{"formula": "Cu₃O₅W", "sg": "C2/m, no. 12", "xc": "r2SCAN+U", "formation energy [eV per atom]": -1.21}
{"formula": "Cu₂O₅Ru", "sg": "P1̄, no. 2", "xc": "r²SCAN", "calculated density [g/cm3]": 6.25, "energy above the convex hull of competing phases [meV atom⁻¹]": 49, "atomisation energy per atom [eV per atom]": 4.34, "Fermi-level density of states [per eV per atom]": 0.32}